Simulation summary

Within harmonic transition-state theory on rev-vdW-DF2, the reaction CN* → C* + N* on Mo/Si-terminated tetragonal MoSi2(110) (remark: this method missed its lab check on barriers) is found to have a log10 of the forward rate constant in s⁻¹ (200 °C) of -2.1, a log10 of the forward rate constant in s⁻¹ (300 °C) of 0.5, a log10 of the forward rate constant in s⁻¹ (400 °C) of 2.3 and a log10 of the backward rate constant in s⁻¹ (300 °C, per site at unit coverages) of -10.4.
Within HSE06 (partly with r2SCAN force constants) + T-matrix and Boltzmann transport, a substitutional gold impurity at the germanium site in zinc-blende Ge₀.₅Si₀.₅ (F4̄3m) (ordered cell, defect charge -1, defect density 1e20 cm⁻³, scattering by free carriers not included) (remark: the same calculation in r2SCAN missed its lab check on dopants that give free carriers; rough, as its electronic state depends on the k-points; the real, disordered material conducts heat much less well; the force constants are rough) is found to have a reduction of the lattice thermal conductivity at 300 K of 79 % and an added thermal resistivity at 300 K of 28 m K/kW.